Simulation summary

PBEsol predicts that a neutral bismuth vacancy defect (next to 5 O) in monoclinic Bi2AgO3F in P21/m (28-atom supercell, elemental reference states) has a defect formation energy of 5.6 eV.
r²SCAN predicts that a neutral F vacancy in TlGaF6 in R-3 (32-atom cell, from the pure elements) has a defect formation energy of 3.5 eV.
PET-OMAD-S (machine-learned potential) gives a neutral As-on-P antisite in In4P2AsSb in P-4m2 (32-atom cell, from the pure elements) a defect formation energy of 0.0 eV.
r2SCAN+rVV10 gives a neutral tellurium vacancy defect (site 2 of 4) in monoclinic Hg3Cd3S2Te4 in Pm (24-atom supercell, elemental reference states) a defect formation energy of 1.6 eV.
HSE06 gives a neutral strontium vacancy defect (next to 2 Ga and 5 Zn) in orthorhombic GaZn3Sr4 in Pmm2 (32-atom supercell, elemental reference states) (remark: doubtful: it includes the strain energy of another functional's geometry) a defect formation energy of 1.7 eV.
PBEsol gives neutral antisite silver on the arsenic sublattice in trigonal Ag2CaSrAs2 in P-3m1 (24-atom supercell, elemental reference states) (remark: doubtful) a defect formation energy of 2.1 eV.
r2SCAN+SOC gives a neutral native magnesium interstitial in orthorhombic InSc2Mg in Pmmm (32-atom supercell, elemental reference states) (remark: doubtful: it includes the strain energy of another functional's geometry) a defect formation energy of 2.9 eV.
r²SCAN predicts that a neutral native magnesium interstitial in rhombohedral CdMgS2 in R3m (32-atom supercell, elemental reference states) has a defect formation energy of 1.8 eV.
LDA predicts that neutral antisite iron on the cobalt sublattice in hexagonal CoFeSi in P-62m (27-atom supercell, elemental reference states) (remark: doubtful: it includes the strain energy of another functional's geometry) has a defect formation energy of 0.1 eV.
SevenNet-0+D3(BJ) (machine-learned potential) gives a neutral native phosphorus interstitial in monoclinic Al2Ga4P3As3 in Pm (24-atom supercell, elemental reference states) a defect formation energy of 2.1 eV.
PET-OMat-S+D3(BJ) (machine-learned potential) gives a neutral selenium vacancy defect (site 4 of 4) in trigonal GaInSe2 in P3m1 (32-atom supercell, elemental reference states) a defect formation energy of 2.1 eV.
AM05 predicts that a neutral silver vacancy defect in monoclinic AgCaF4 in C2/c (24-atom supercell, elemental reference states) (remark: doubtful: it includes the strain energy of another functional's geometry) has a defect formation energy of 1.8 eV.
HSE06 gives a neutral palladium vacancy defect in tetragonal AgPdZr4 in P4/mmm (24-atom supercell, elemental reference states) (remark: doubtful: it includes the strain energy of another functional's geometry) a defect formation energy of 2.5 eV.
r²SCAN gives neutral antisite strontium on the niobium sublattice in cubic Nb4Sr3O12 in Im-3 (38-atom supercell, elemental reference states) (remark: doubtful) a defect formation energy of 1.2 eV.
PBEsol gives neutral antisite magnesium on the tin sublattice in tetragonal SnZn2Mg3 in P4/mmm (54-atom supercell, elemental reference states) (remark: doubtful) a defect formation energy of 0.3 eV.
r2SCAN+rVV10 predicts that neutral antisite antimony on the titanium sublattice in trigonal NiTi3Zr3Sb2 in P31m (27-atom supercell, elemental reference states) has a defect formation energy of 0.2 eV.
HSE06 gives a neutral Al vacancy (site 2 of 5) in In2Al5As6Sb in Cm (42-atom cell, from the pure elements) (remark: doubtful: it includes the strain energy of another functional's geometry) a defect formation energy of 4.9 eV.
r²SCAN predicts that neutral antisite tantalum on the iridium sublattice in tetragonal Zn2IrTa in I-4m2 (32-atom supercell, elemental reference states) has a defect formation energy of 3.3 eV.
rVV10 predicts that neutral antisite sulfur on the selenium sublattice (site 1 of 2) in monoclinic Se2S in P21 (48-atom supercell, S-rich conditions) has a defect formation energy of -0.1 eV.
PET-OMat-S (machine-learned potential) gives a neutral tin vacancy defect in tetragonal SnCdS2 in P4/mmm (32-atom supercell, elemental reference states) (remark: doubtful: it includes the strain energy of another functional's geometry) a defect formation energy of 0.1 eV.
MACE-MPA-0 (machine-learned potential) predicts that a neutral lithium vacancy defect (site 4 of 6) in monoclinic Li3TaO4 (lithium orthotantalate) in P2/c (48-atom supercell, elemental reference states) has a defect formation energy of 3.0 eV.
PBEsol predicts that a neutral hafnium vacancy defect (site 3 of 3) in triclinic Zr3Hf3CN3 in P1 (30-atom supercell, elemental reference states) has a defect formation energy of 3.2 eV.
PBEsol gives a neutral tin vacancy defect (5-fold site) in tetragonal Sn3Mg4Ba2Ge in P-4m2 (30-atom supercell, elemental reference states) a defect formation energy of 1.9 eV.
r2SCAN+rVV10 gives a neutral In vacancy in Mg3Pd4In2 in P-3m1 (36-atom cell, from the pure elements) a defect formation energy of 2.4 eV.